PBEsol gives CaCuGaAl2 (I4mm, tetragonal) (remark: without LO-TO splitting) a highest-frequency Γ mode without LO–TO splitting of 295 cm⁻¹.
PBEsol gives W2NbSb (P42/mmc, tetragonal) (remark: without LO-TO splitting) a highest-frequency Γ mode without LO–TO splitting of 310 cm⁻¹.
HSE06 predicts that Ni5SiAs (P4/mmm, tetragonal) (-0.5% uniaxial strain along [001]) (remark: without LO-TO splitting) has a highest-frequency Γ mode without LO–TO splitting of 326 cm⁻¹.
SevenNet-0 (machine-learned potential) gives NbPt (Pmma, orthorhombic) (+1.6% uniaxial strain along [001]) (remark: without LO-TO splitting) a highest-frequency Γ mode without LO–TO splitting of 185 cm⁻¹.